We ran SevenNet-0 (machine-learned potential) on Cr4Te3Se5 (space group R3) and found that its bulk modulus B is 66 GPa.
We ran RS-DDH on monoclinic N2S3O2 (space group C2/c) (P = 6 GPa) and found that its theoretical band gap is 2.08 eV.
We ran PET-OMat-S (machine-learned potential) on cubic Mn2CoIn (space group F-43m) (remark: not the ground state) and found that its lowest optical-branch frequency at the BZ center (negative for an imaginary mode) is 151.5 cm-1.
When CsLiGa2S4 (space group I-4) is calculated with DFT (r2SCAN), the ρ is 3.338 g cm⁻³, the mean distance to the closest neighbouring atom is 2.475 Å, the length of lattice vector a is 6.648 Å, the unit-cell parameter c is 9.173 Å and the mean Cs-site bond distance (CN = 4) is 3.224 Å.
When trigonal CrTiSi2C4 (space group P3m1) is calculated with hybrid DFT (HSE06) (remark: without LO-TO splitting), the highest optical phonon frequency at Γ is 835 cm-1.
We ran hybrid DFT (HSE06) on monoclinic In2Al3GaAs4P2 (space group Cm) (P = 3 GPa) and found that its theoretical minimum vertical band gap is 1.569 eV.
We ran MACE-MPA-0 (machine-learned potential) on Ag2Au (space group I4/mmm) (+3% biaxial strain in the (001) plane, other dimensions held) (remark: without LO-TO splitting) and found that its highest optical phonon frequency at Γ is 113 cm-1.
We ran r2SCAN+D3(BJ) on monoclinic NbWO4 (space group Pm) and found that its ρ is 7.970 g cm⁻³, its mean distance to the closest neighbouring atom is 2.023 Å, its average distance from Nb to its 6 nearest neighbors is 2.074 Å and its average distance from W to its 6 nearest neighbors is 2.023 Å.
When rhombohedral AuSn2Sb (space group R3m) is calculated with optB88-vdW, the electronic density of states near the Fermi level (within about 0.2 eV) is 0.514 states/eV per atom and the average Fermi velocity is 8.192 10⁵ m/s.
We ran DFT (r2SCAN) on CaZnSSe (space group P-4m2) and found that its E_f is -1.41 eV/atom.
When ZrTi3Pb2O4 (space group Amm2) is calculated with DFT (PBEsol), the total magnetic moment per atom is 0.14 Bohr magnetons per atom.
We ran PET-OMAD-S (machine-learned potential) on orthorhombic ZrTiIr (space group Imma) and found that its bulk modulus B is 158 GPa.